{"formula": "ordered Sc0.875Ga0.125N", "sg": "#10", "xc": "PET-OMat-S (machine-learned potential)", "formation energy per atom [eV per atom]": -1.7}
{"formula": "FeCo3S8", "sg": "#148", "xc": "r2SCAN", "remark": "doubtful: it includes the strain energy of another functional's geometry", "formation energy per atom [eV per atom]": -0.5}
{"formula": "TaMoSe3Te", "sg": "#156", "xc": "PBE", "remark": "doubtful: it includes the strain energy of another functional's geometry", "formation energy per atom [eV per atom]": -0.6}
{"formula": "CdSnO2", "sg": "P4mm", "xc": "MACE-MPA-0 (machine-learned potential)", "remark": "doubtful: it includes the strain energy of another functional's geometry", "formation energy per atom [eV per atom]": -1.1}
{"formula": "CdHgS2", "sg": "P4/mmm", "xc": "PBE", "formation energy per atom [eV per atom]": -0.2}
{"formula": "Mo6GaAs", "sg": "#200", "xc": "PBE", "formation energy per atom [eV per atom]": -0.1}
{"formula": "PbSi2CGe2", "sg": "#156", "xc": "PET-OMAD-S (machine-learned potential)", "formation energy per atom [eV per atom]": 0.3}
{"formula": "Al3B5N8", "sg": "Pmm2", "xc": "rev-vdW-DF2", "formation energy per atom [eV per atom]": -1.0}
{"formula": "In5NAs4", "sg": "#8", "xc": "PBE", "formation energy per atom [eV per atom]": -0.1}
{"formula": "MnZrO3", "sg": "#148", "xc": "r2SCAN", "formation energy per atom [eV per atom]": -3.0}
{"formula": "In4AsPN2", "sg": "#111", "xc": "PBEsol", "formation energy per atom [eV per atom]": 0.1}
{"formula": "LaFeAl2O6", "sg": "#155", "xc": "PBE", "remark": "not the ground state", "formation energy per atom [eV per atom]": -2.6}
{"formula": "CaZnTe2", "sg": "#166", "xc": "PBEsol", "formation energy per atom [eV per atom]": -0.8}
{"formula": "Hg2MgS2Se", "sg": "I-4m2", "xc": "PBE+D3(BJ)", "formation energy per atom [eV per atom]": -0.6}
{"formula": "hexagonal perovskite NaBa3Ru2O9", "xc": "r2SCAN", "remark": "not the ground state; doubtful: it includes the strain energy of another functional's geometry", "formation energy per atom [eV per atom]": -2.1}
{"formula": "SrMgGe", "sg": "#216", "xc": "vdW-DF-cx", "formation energy per atom [eV per atom]": -0.5}